Simulation summary

[HSE06] c-Si, (Pt_Si–S_Si) defect complex, charge 0, spin 1, about C3v symmetry, nucleus: Si with 1 Pt at 2.32 Å and 3 Si at 2.34 to 2.36 Å, 2.32 Å from the atom with the most spin, mean of 3 alike (remark: the ground state is unsure; sensitive to the k-mesh; rough, as it's sensitive to the k-mesh; the isotropic part lacks core polarization): ²⁹Si Fermi contact term = -66.5 MHz, ²⁹Si dipolar hyperfine coupling T (A∥ = a_iso + 2T) = -9.55 MHz
[r2SCAN on HSE06 geometries] 3C-SiC [F-43m], C on Si's site next to interstitial H, 3C polytype, charge 0, spin 1/2, about C3v symmetry, nucleus: Si with 4 C at 1.88 to 1.90 Å, 2.63 Å from the atom with the most spin, mean of 3 alike (remark: the isotropic part lacks core polarization): ²⁹Si Fermi contact term = -46.7 MHz, ²⁹Si dipolar hyperfine coupling T (A∥ = a_iso + 2T) = -2.93 MHz